LDA gives RhCu (space group Cm) an electronic DOS in a window of about ±0.4 eV centered on the Fermi energy of 1.069 states/eV per atom.
GGA-PBE gives TiV2NbO8 (space group C2/m) (+1% (010) biaxial strain) an electronic DOS in a window of about ±0.4 eV centered on the Fermi energy of 0.470 states/eV per atom, a spin polarization ratio near the Fermi energy of 90.45 %, a highest spin magnetic moment among all atomic sites of 1.092 Bohr magnetons, an E_strained − E_unstrained of 2.297 meV per atom and an average in-plane stress (σ_xx + σ_yy)/2 (tensile > 0) of 3.400 GPa.
rSCAN gives Mo2Si5C7 (space group R3m) (P = 8 GPa) an electronic DOS in a window of about ±0.4 eV centered on the Fermi energy of 0.250 states/eV per atom.
PBEsol+SOC predicts that HfW2TiSi8 (space group Amm2) has an electronic DOS in a window of about ±0.4 eV centered on the Fermi energy of 0.416 states/eV per atom.
r2SCAN+D3(BJ) gives HfPdTi (space group Pnma) (P = 10 GPa) an electronic DOS in a window of about ±0.4 eV centered on the Fermi energy of 0.886 states/eV per atom.
TPSS predicts that Ti2CN (space group Pmmm) (P4/mmm order) has an electronic DOS in a window of about ±0.4 eV centered on the Fermi energy of 0.302 states/eV per atom.
RPBE predicts that Al5InN4As2 (space group Cm) (+2.4% uniaxial strain along [001], other dimensions held) has an electronic DOS in a window of about ±0.4 eV centered on the Fermi energy of 0.054 states/eV per atom.
GGA-PBEsol gives zirconium monosilicide (ZrSi) (space group Pnma) (lattice parameters set to TiSi values) an electronic DOS in a window of about ±0.4 eV centered on the Fermi energy of 0.243 states/eV per atom.